compound	symmetry	system	theory	remark	result
Sc-substituted wurtzite AlN (8.33% cation-site substitution)	-	(0001) thin film, +3% epitaxial strain, one Al44Sc4N48 SQS supercell, lowest unconstrained path found for ferroelectric switching of 48 f.u.	HSE06 on r2SCAN+rVV10 geometries	not checked against measurements	switching barrier 68.4 meV per formula unit
NH3 on hydroxylated anatase TiO2(001) with 4.7 terminal OH per nm²	-	undissociated, 0.78 molecules/nm²	r2SCAN+rVV10	not checked against measurements; the real surface's reconstruction is left out; at best metastable, as a reacted form is lower in r2SCAN+rVV10	adsorption energy (negative if bound) -0.87 eV
vacancy-compensated Ba-doped Pca2₁ ZrO2, Ba on 3.12% of cation sites and vacancies on 1.56% of O sites	-	(001) thin film, in-plane biaxial strain +1%, one Zr31BaO63 quasirandom supercell, homogeneous ferroelectric switching along the Pbcm path in which O²⁻ penetrates the cation planes	r2SCAN+rVV10	-	mean travel of the anions relative to the cations 0.694 Å; effective charge of an anion over its travel -2.06 e
HF attack on SiH3-Br with Si–Br cleavage in water	-	3 added explicit waters, c(etchant) = 1 mol/L, along the associative path	ωB97M-V/SMD//B3LYP-D4	this method missed its lab check; no saddle was found, so a constrained structure stands in for it	electronic energy of the second transition state relative to the separated reactants (Si-Br breaks) -25.3 kJ/mol
MgO	-	C_O, charge +3, spin 1/2, about Cs symmetry, nucleus: O with 1 C at 1.43 Å and 5 Mg at 2.11 to 2.41 Å, 1.43 Å from the atom with the most spin, mean of 2 alike	HSE06	this charge is never the stable one	principal ¹⁷O hyperfine value (smallest in size) 2.20 MHz; principal ¹⁷O hyperfine value (middle in size) 4.58 MHz; principal ¹⁷O hyperfine value (largest in size) -50.8 MHz; core-polarization part of the isotropic ¹⁷O hyperfine coupling 13.3 MHz
α-cristobalite SiO2(101) with 2.4 OSiMe3 and 2.4 OH per nm²	-	intact adsorbed TaCl5, coverage 0.61 per nm²	r2SCAN on r2SCAN+rVV10 geometries	one of several forms of this termination	shift of the vacuum level by the adsorbate (relative to the adsorbate-free surface) 0.40 eV
the reaction SiCl* → Cl* + Si* on Ir(111)	-	-	harmonic transition-state theory on optB88-vdW//rev-vdW-DF2	the same calculation in rev-vdW-DF2 missed its lab check on barriers	log10 of the forward rate constant in s⁻¹ (200 °C) 3.1; log10 of the forward rate constant in s⁻¹ (300 °C) 4.8; log10 of the forward rate constant in s⁻¹ (400 °C) 6.0; log10 of the backward rate constant in s⁻¹ (300 °C, per site at unit coverages) 10.1
IrGa2	Cmcm, #63	r²SCAN geometry, a < c < b setting	LAK + Boltzmann transport with a constant mean free path	the same calculation in r2SCAN missed its lab check; the mean Hall coefficient's sign depends on the scattering that is assumed; so anisotropic that a polycrystal's value can lie far from the mean	ordinary weak-field Hall coefficient at 295 K (negative if electron-like) (field along a) -4.62 ×10⁻¹⁰ m³/C; ordinary weak-field Hall coefficient at 295 K (negative if electron-like) (field along b) 3.05 ×10⁻¹⁰ m³/C; ordinary weak-field Hall coefficient at 295 K (negative if electron-like) (field along c) 2.79 ×10⁻¹⁰ m³/C; ordinary weak-field Hall coefficient at 295 K (negative if electron-like) (averaged over directions) 0.409 ×10⁻¹⁰ m³/C
an isolated pair of neutral O and Hf atoms	-	lowest electronic state found, head-on collision, by centre-of-mass energy	scalar-relativistic PBE0	not checked against measurements; lacks spin-orbit coupling, which matters here	distance of closest approach (at 1 eV) 1.302 Å; distance of closest approach (at 3 eV) 1.272 Å; distance of closest approach (at 10 eV) 1.193 Å; distance of closest approach (at 30 eV) 1.058 Å; distance of closest approach (at 100 eV) 0.860 Å
the coincidence interface of Rh(111) with Ti-terminated TiN(111)	-	matched at 16:13 surface cells, rotated by 13.9°, TiN strained by -0.4% and -0.4%	PBEsol	not checked against measurements; an idealized interface	work of cleaving inside the Rh, leaving its interfacial layer attached 3.81 J/m²
a-HfO2 slab with 6.7 surface OH per nm²	-	reaction O-[C4H12NSi]* + Hf(MeCp)2Me2 → O-Hf(MeCp)2Me* + [C4H12NSi]Me (Hf(MeCp)2Me2 = dimethylbis(methylcyclopentadienyl)hafnium) at a full inhibitor layer of bis(dimethylamino)dimethylsilane (bound by SiMe2(NMe2)2 + H* → SiC4H12N* + C2H7N; 1.7 per nm²), less one molecule per cell,, 1.19 nm² supercell, gas pressure 10 Pa	transition-state theory on optB88-vdW//r2SCAN+rVV10	not checked against measurements; an unconfirmed saddle; one patch of a glass that a learned potential made; other bonds change too; with estimated vibrations	log10 of the rate constant of the reaction from the adsorbed state in s⁻¹ (250 °C) -16.7
interstitial hydrogen near the interface between amorphous Al2O3 and the underlying amorphous In3GaZn2O8	-	z = 2.8 Å into a-In3GaZn2O8 (z = 0 at interface 1), nearest bonded atoms 1 O at q = +1, 1 In and 1 Zn at q = -1, εF = ε_VBM of a-In3GaZn2O8, μ set by molecular H2	HISS	one site in one model; its depth differs with its charge; not checked against measurements	formation energy (charge +1) -3.18 eV
hydroxylated rutile SnO2(110), with 4.7 terminal OH and 4.7 bridging OH per nm²	-	reaction O-H* + Sn(NMe2)4 → O-Sn(NMe2)3* + HNMe2 (first ligand exchange), 1.29 nm² cell	r2SCAN+rVV10	this method missed its lab check on barriers; a barrierless path may exist; other bonds change too; sensitive to the slab's thickness	reverse barrier (from the adsorbed products) 0.88 eV; overall barrier (largest rise from any state to a later one, desorption included) 0.83 eV
CaSi	Cmcm	Ca on Si's site	PBEsol + dilute-defect thermodynamics with r2SCAN vibrations	not checked against measurements	log10 of the equilibrium concentration per lattice site at 400 °C (stoichiometric crystal) -24.5; log10 of the equilibrium concentration per lattice site at 400 °C (0.2 at.% excess Ca) -6.7; log10 of the equilibrium concentration per lattice site at 400 °C (0.2 at.% excess Si) -34.6
vacancy-compensated Ca-doped Pca2₁ HfO2, Ca on 3.12% of cation sites and vacancies on 1.56% of O sites	-	(001) layer under equibiaxial strain of 0%, one Hf31CaO63 special quasi-random cell, domain-wall-free switching with interchange of spacer and polar sublayers	PBEsol	not checked against measurements	switching barrier 47.0 meV per formula unit; energy of the reversed state relative to the start, with the dopants left in place 18.1 meV per formula unit; spontaneous polarization (half the charge switched along c) 50.4 μC/cm²
gaseous Pt(CO)2	-	name: dicarbonylplatinum	binary-encounter-Bethe (BEB) theory on Hartree-Fock orbitals with an ωB97M-V threshold	not checked against measurements; Hartree-Fock's electronic state may differ from DFT's	total electron-impact ionization cross section at 70 eV 11.2 Å²; total electron-impact ionization cross section at 100 eV 11.3 Å²; total electron-impact ionization cross section at 200 eV 9.44 Å²; total electron-impact ionization cross section at 500 eV 5.83 Å²; total electron-impact ionization cross section at 1000 eV 3.61 Å²
α-Al2O3	R-3c	vacancy of Al, charge +2, spin 3/2, about C1 symmetry, nucleus: O with 3 Al at 1.87 to 1.93 Å, with the most spin, mean of 2 alike	r2SCAN on HSE06 geometries	a lower, rearranged state exists; the state is in doubt	quadrupole coupling eQVzz/h of ¹⁷O -11.7 MHz; net spin on the atom (in its Voronoi cell) 0.717 electrons
Al3V	I4/mmm, #139	off-stoichiometric, +0.2 at.% Al, Strukturbericht D0_22	r2SCAN + dilute-defect thermodynamics	this method missed its lab check on diffusion in compounds; uses lower magnetic states in which it wasn't relaxed	effective activation energy at 300 °C of diffusion by the Al antisite-vacancy pair, formation plus migration (along c) 4.83 eV; effective activation energy at 300 °C of diffusion by the V antisite-vacancy pair, formation plus migration (along c) 6.72 eV
a-InGaO (In:Ga = 1:5)	-	O atom (neighbours Ga at 1.85 Å (which has 4 O), Ga at 1.99 Å (5 O), In at 2.15 Å (6 O); 2.32 Å from the defect) at interstitial H (charge -1; as H on metal; nearest metals Ga at 1.6 Å, Ga at 2.0 Å, Ga at 2.4 Å, In at 3.1 Å and Ga at 3.2 Å)	HSE06 ΔSCF on r2SCAN geometries	not checked against measurements; a learned potential made the glass; usually not the lowest form at this charge; without the cell's charged background, about 0.2 eV higher per unit of positive charge	core-level O 1s binding-energy shift (relative to its element's mean in the defect-free film) -1.23 eV
amorphous SiOCN with 11% H (modelled as Si40O40N18C10H14)	-	one CH4 molecule, at one cell's lowest site, centred 2.76 Å from the nearest atom of the undisturbed glass, closest contact H to H 2.38 Å, at rest	r2SCAN+rVV10	the glass is a bond-switching model	Bader charge of the molecule 0.00 e; longest bond length in the molecule 1.093 Å; largest displacement of an atom of the glass 0.10 Å; strain energy of the glass 0.01 eV
an adlayer of ZrCp on Si-terminated ZrSi2(021) (axes c < a < b)	-	1.53 nm² cell	RPBE//rev-vdW-DF2	not checked against measurements; lies above a mixture of thinner and denser layers in rev-vdW-DF2	mean formation energy per adsorbate (4.6 per nm², against Zr(s), CH4(g) and H2(g)) 5.58 eV
NH2CH2CH2NH/NiAl(110) with mixed Al/Ni termination	-	-	rev-vdW-DF2	this method missed its lab check	formation energy (against NH3(g), CH4(g) and H2(g)) 1.12 eV
Sn(NMe2)4 adsorbed on bare W(110)	-	coverage 0.88 per nm², reacted: split into SnC4H12N2 (on W) and 2 × C2H6N (on W), 2 Sn-N bonds opened	rev-vdW-DF2	the same calculation in r2SCAN+rVV10 missed its lab check; other products may be lower	reactive adsorption energy from the gas (negative if exothermic) -6.09 eV
clean Mo(110)	-	reaction MoCp2H2 → C10H11Mo* + H* (by C-H scission; MoCp2H2 = bis(cyclopentadienyl)dihydridomolybdenum) at a full inhibitor layer of (dimethylamino)trimethylsilane (bound by SiMe3(NMe2) → SiC5H14N* + ½ H2; 2.0 per nm²), 1.54 nm² supercell, gas pressure 10 Pa	transition-state theory on r2SCAN+rVV10	not checked against measurements; from a constrained structure, not a true saddle; the inhibitors move aside, over an unknown barrier; the top may be a constrained point on the way into the layer; with estimated vibrations	Arrhenius activation energy of the reaction from the adsorbed state (250 °C) 0.59 eV; log10 of the prefactor of the reaction from the adsorbed state in s⁻¹ (250 °C) 12.1; log10 of the rate constant of the reaction from the adsorbed state in s⁻¹ (250 °C) 6.3; log10 of the reverse rate constant in s⁻¹ (250 °C) -11.1; log10 of the reaction probability per collision (250 °C) -5.6